Computed values

Within r²SCAN+rVV10, SiGe$_3$ (R3m, #160) (-1.5% biaxial strain in the (0001) plane) is found to have a ΔE vs. the undeformed cell of 6.293 meV/atom and a mean in-plane stress (negative in compression) of -3.159 GPa.

Within MACE-MPA-0 (machine-learned potential), MgPt$_6$Ga (P4/mmm, #123) is found to have a Hill-averaged shear modulus G$_H$ of 64.96 GPa, a modulus of elasticity (Hill average) of 174.8 GPa, a c$_{11}$ of 238.8 GPa, a c$_{12}$ of 164.3 GPa, a c$_{13}$ of 162.7 GPa and a c$_{33}$ of 243.6 GPa.

Within GGA-PBEsol, RuCuIr2 (Fm-3m) is found to have a lowest optical phonon frequency at Γ (imaginary shown as negative) of 96.55 1/cm.

Within BEEF-vdW, SnGe5N8 (F-43m) (-0.8% biaxial strain in the (001) plane) is found to have a V/N of 10.8 Å3/atom.

Within GGA-PBEsol, RbAuO$_2$ (Cmcm, #63) is found to have a mean electronic dielectric constant ε$_∞$ of 3.467 and a polarization-averaged long-wavelength refractive index of 1.862.

Within LDA (VWN), platinum diantimonide (Pnnm, #58) is found to have a calculated E$_{gap}$ of 0.00 eV. Measurements on PtSb2 (Pa-3) find a band gap of 0.1 eV (indirect, approximate, optical absorption).

Ag2CoSnS4 (I-42m) (-0.8% biaxial strain in the (100) plane) was studied in HSE, where its V/N equals 22.9 Å3/atom.

Cs2CdZnP2 (P-6m2) was studied in MS2, where its calculated lowest direct bandgap equals 0.436 eV.